{"compound": "Ti3CN2", "space_group": "C2/m", "system": "(100) surface, 9.0 Å film", "method": "SevenNet-l3i5 (machine-learned potential)", "specific surface energy [J m-2]": 2.8}
{"compound": "rock-salt hafnium carbide(001)", "system": "film thickness 11.6 Å", "method": "PBE", "specific surface energy [J m-2]": 1.7, "expt.": "HfC (phase not stated): mean surface energy = 1.825 J/m² (1773 K, multiphase equilibrium)"}
{"compound": "CaSn(010)", "space_group": "Cmcm, orthorhombic", "system": "film thickness 17.2 Å", "method": "PBEsol", "specific surface energy [J m-2]": 0.5}
{"compound": "cementite-type PPd3(010)", "system": "film thickness 7.4 Å", "method": "SevenNet-0 (machine-learned potential)", "specific surface energy [J m-2]": 1.0}